Within ωB97X-D3(BJ), the reactant complex of the gas-phase protolysis Rh(CH2CHCHCH2)Cp + CH3C(O)OH → Rh(CH2CHCHCH2)(CH3C(O)O) + CpH (singlet) is found to have a r(Rh–C) of the scissile bond of 2.20 Å, a Mayer bond index of the Rh-C bond that the reaction cleaves of 1.98, a r(H–O) of the scissile bond of 0.99 Å, a Mayer bond index of the H-O bond that the reaction cleaves of 0.90, a d(Rh–O) for the bond formed by the reaction of 3.45 Å and a MBO of the Rh–O bond that forms in the reaction of 0.00.